First-principles data

| Crystal | Space group | Case | Method | Density of electronic states g(E) within roughly 0.4 eV on either side of the Fermi level [states/eV per atom] | Hill shear modulus [GPa] | VRH-averaged elastic modulus E [GPa] | Elastic stiffness coefficient c11 [GPa] | Elastic stiffness coefficient c13 [GPa] | Elastic stiffness coefficient c33 [GPa] |
|---|---|---|---|---|---|---|---|---|---|
| HfBiSb | P4/nmm | 1 + 1 superlattice | vdW-DF | 0.379 | 25.98 | 69.34 | 103.3 | 39.56 | 122.8 |